Computed values

Crystal	Space group	System	Method	Remark	Result	measured
Lu₂Rh₃Ge	No. 166	-	HSE06	-	electronic density of states near the Fermi level (within about 0.2 eV) 0.447 states/eV per atom	-
Ba₄Pt	No. 10	-	GAM	-	electronic density of states near the Fermi level (within about 0.2 eV) 0.880 states/eV per atom	-
CuInSn	No. 46	-	r²SCAN+rVV10	-	electronic density of states near the Fermi level (within about 0.2 eV) 0.355 states/eV per atom	-
Hf₃Cu	No. 123	at the lattice parameters of Hf₃Pd	r2SCAN	-	electronic density of states near the Fermi level (within about 0.2 eV) 0.934 states/eV per atom; average Fermi velocity 2.610 10⁵ m/s; ħω_p (directional average) 3.246 eV; ħω_p,ab 3.626 eV; Drude ħω_p (c-axis component) 2.305 eV; ρ_0λ averaged over transport directions 15.81 10⁻¹⁶ Ω m²	-
ScZr₃	No. 25	-	HSE06	doubtful: the average over energy may be far from the value at the Fermi level itself, and can even change the other way	electronic density of states near the Fermi level (within about 0.2 eV) 0.595 states/eV per atom; average Fermi velocity 3.640 10⁵ m/s	-
MoNiSi2	P4/nmm	-	r²SCAN-L	-	electronic density of states near the Fermi level (within about 0.2 eV) 0.239 states/eV per atom	-
Pt₃Au₂	No. 166	sheared by +1.5% between the [112̄0] and [0001] axes	HSE06	-	electronic density of states near the Fermi level (within about 0.2 eV) 0.700 states/eV per atom; ΔE vs. the undeformed cell 0.270 meV atom⁻¹; shear stress τ 0.372 GPa	-
Ti₂PtSi₂	No. 127	-	r2SCAN	-	electronic density of states near the Fermi level (within about 0.2 eV) 0.570 states/eV per atom	-
rhombohedral LaFeO₃	-	at p = 5 GPa	r2SCAN	-	electronic density of states near the Fermi level (within about 0.2 eV) 0.280 states/eV per atom; spin polarisation of the electronic states near the Fermi level -24.57 %; highest spin moment of any atom 3.840 Bohr magnetons	LaFeO3 (Pnma) at ambient pressure: ordered moment 4.6 μB (for Fe)
MgSr2Zn	Fm-3m	-	MS0	-	electronic density of states near the Fermi level (within about 0.2 eV) 0.793 states/eV per atom; average Fermi velocity 4.996 10⁵ m/s	-
CrMn₂Ru	No. 225	at the lattice parameters of CrMn₂Ni	WC	doubtful: a control may not isolate what it is meant to, or may not be quite as described	electronic density of states near the Fermi level (within about 0.2 eV) 0.728 states/eV per atom; average Fermi velocity 2.147 10⁵ m/s; spin polarisation of the electronic states near the Fermi level 73.41 %; highest spin moment of any atom 2.895 Bohr magnetons	-
KSrNb₂O₆	No. 123	-	OFR2	-	electronic density of states near the Fermi level (within about 0.2 eV) 0.178 states/eV per atom	-
Sr₂TiAlO₆	No. 225	-	HSE06	-	electronic density of states near the Fermi level (within about 0.2 eV) 0.340 states/eV per atom	-
MoTa2NbC4	P4/mmm	-	HSEsol	-	electronic density of states near the Fermi level (within about 0.2 eV) 0.303 states/eV per atom	-
Heusler MnFe₂Si	-	ε_[001] = -1.5%, uniaxial	LDA	-	electronic density of states near the Fermi level (within about 0.2 eV) 0.999 states/eV per atom; average Fermi velocity 1.336 10⁵ m/s; spin polarisation of the electronic states near the Fermi level 94.83 %; highest spin moment of any atom 2.261 Bohr magnetons	-
MnP-type PdSi	-	(100)-plane biaxial strain: -2.4%	r²SCAN-L	-	electronic density of states near the Fermi level (within about 0.2 eV) 0.281 states/eV per atom; mean in-plane stress σ_∥ (positive = tensile) -5.115 GPa	-